Calculated properties

Crystal & Symmetry & System & Functional & Workfunction [eV] \\
\hline
BaZn2Al2(101) surface & I4/mmm, no. 139 & terminated by Zn over Al & DFT-r2SCAN & 3.9 \\
tau-Co20Al3B6(110) surface & - & terminated by Co6Al3B2 over Co & DFT-r2SCAN & 4.6 \\
filled beta-Mn-type Mo3Pd2N(111) surface & - & terminated by Pd over 3 Pd & DFT-r2SCAN & 4.4 \\
Zr4Al3C6(0001) surface & P6_3/mmc, no. 194 & terminated by Al over C & DFT-r2SCAN & 2.7 \\
Mn3Pd7(001) surface & C2/m, no. 12 & terminated by Mn over Pd and Pd & DFT-r2SCAN & 4.2 \\
LaRhC2(112) surface & P4_1, no. 76 & terminated by C over C and LaC2 & DFT-r2SCAN & 3.1 \\
Pd5GaAs(001) surface & P4/mmm, no. 123 & terminated by a half layer of As over 2 Pd & DFT-r2SCAN & 5.2 \\
Ti3W(111) surface & Fm-3m, no. 225 & terminated by a half layer of Ti over Ti and W & DFT-r2SCAN & 3.6 \\
ScInGa2(001) surface & P4/mmm, no. 123 & terminated by ScIn over 2 Ga & DFT-r2SCAN & 3.9 \\
MgHfRhIr & F-43m & (111) surface, ending in Mg over Ir & DFT-r2SCAN & 3.7 \\
Sr7Ru4O19(001) surface & C2/m, no. 12 & terminated by Sr over O & DFT-r2SCAN & 3.3 \\
Ag2CuSnSe4 & I-4 & (110) surface, ending in Se over AgSn & r2SCAN+rVV10 & 5.4 \\
Mn2Fe21B6 & Fm-3m & (100) surface, ending in half a plane of Mn over B & DFT-r2SCAN & 4.2 \\
YV6Sn6(10-10) surface & P6/mmm, no. 191 & terminated by YV2Sn2 over 2 Sn & DFT-r2SCAN & 3.9 \\
Pt5SnSi(001) surface & P4/mmm, no. 123 & terminated by PtSn over 2 Pt & DFT-r2SCAN & 4.7 \\
MnSnSb(001) surface & Fmmm, no. 69 & terminated by 2 Sn over Sb & DFT-r2SCAN & 4.2 \\
Ca5Pt3(100) surface & I4/mcm, no. 140 & terminated by Ca over Pt & DFT-r2SCAN & 3.1 \\
Ca4(CN2)N2(102) surface & Pnma, no. 62 & terminated by N (out of CaN2) over C (out of CaC), Ca (out of CaC), CaN, CaCN2, CaN (out of CaN2) and N & DFT-r2SCAN & 3.5 \\
TbAgAs2(100) surface & Pnma, no. 62 & terminated by a half layer of As over Tb & DFT-r2SCAN & 5.1 \\
Pd3CuAl4 & R3 & (10-11) surface, ending in PdAl over PdAl and CuAl & DFT-r2SCAN & 4.3 \\
TaMoC(100) surface & P4/nmm, no. 129 & terminated by a half layer of TaMoC over TaMoC & DFT-r2SCAN & 3.9 \\
Heusler Co2TiSn(100) surface & Fm-3m, no. 225 & terminated by a half layer of Co over TiSn & DFT-r2SCAN & 4.0 \\
CaHg2(0001) surface & P6/mmm, no. 191 & terminated by Ca over 2 Hg & DFT-r2SCAN & 2.4 \\
Sr2AuGa7 & P4mm & (112) surface, ending in AuGa over Sr2Ga4 & DFT-r2SCAN & 3.8 \\
LaCo5P3(001) surface & Cmcm, no. 63 & terminated by Co over Co and P & DFT-r2SCAN & 3.9 \\
ordered ScTe0.5S0.5(0001) surface & R3m, no. 160 & terminated by a half layer of Te over Sc & DFT-r2SCAN & 4.6 \\
SrAg2InGe(011) surface & Imm2, no. 44 & terminated by a half layer of Sr over Ag & DFT-r2SCAN & 2.6 \\
Zr6CuO(121) surface & P-1, no. 2 & terminated by 2 Zr over Zr2CuO & DFT-r2SCAN & 3.8 \\
Ba3Pd3In(010) surface & Cmcm, no. 63 & terminated by 2 Ba over Pd & DFT-r2SCAN & 2.0 \\
V5Ga2C3 & R-3m & (0001) surface, ending in Ga over V, C and V & DFT-r2SCAN & 4.4 \\
Y5Pt2Sb & I4/mcm & (101) surface, ending in Y over Pt & DFT-r2SCAN & 2.9 \\
Cu2HgGeTe2Se2(110) surface & C2, no. 5 & terminated by Hg over Te & r2SCAN+rVV10 & 4.9 \\